DFT results

crystal & symmetry & case & experiment & functional & remark & net magnetic moment μ [μ_B/atom] \\
\hline
PdCu$_5$Ti$_2$ & I4/mmm, No. 139 & - & - & WC & - & 0.2 \\
InSnCrF6 & P3 & - & - & LDA+U+SOC & - & 0.3 \\
Al$_2$Co$_3$La & P6/mmm, No. 191 & - & - & r2SCAN & - & 0.6 \\
SnFe$_5$ & Cmmm, No. 65 & on the lattice of Fe5Ge & - & TM & - & 1.9 \\
Au$_4$Cr & C2/m, No. 12 & - & - & PBEsol+SOC & - & 0.0 \\
MoCoN$_2$ & P6$_3$/mmc, No. 194 & on the lattice of CdMoN2 & - & AM05 & - & 0.7 \\
AgCd$_2$Fe & P4/mmm, No. 123 & +3% biaxial strain in the (001) plane, other dimensions held & - & PBEsol & - & 0.6 \\
MnCu2Al & Fm-3m & on the lattice of MnNi2Al & unstrained MnCu2Al (L2_1, Fm-3m): saturation moment per atom 1.03 μB & vdW-DF-C09 & - & 0.8 \\
Ni$_2$V & Cmcm, No. 63 & - & - & PBEsol & - & 0.2 \\
NaRhF6 & R-3 & -2.4% biaxial strain in the (0001) plane, other dimensions held & - & MS0 & - & 0.2 \\
cubic perovskite CrBaO$_3$ & - & - & - & r2SCAN+SOC & not the ground state & 0.4 \\
MnPd$_5$ & Cmmm, No. 65 & - & - & PBEsol & - & 0.8 \\
Hf3V2CN4 & P3m1 & on the lattice of Nb3V2CN4 & - & r2SCAN & doubtful & 0.3 \\
AgNiTi$_2$ & Fm$\bar{3}$m, No. 225 & on the lattice of Sc2NiAg & - & SCAN & - & 0.7 \\
Ca2MnO3 & Immm & on the lattice of Ca2CuO3 & - & r2SCAN & - & 0.6 \\
MnCuZn6 & P4/mmm & +1% biaxial strain in the (001) plane & - & r2SCAN+rVV10 & - & 0.4 \\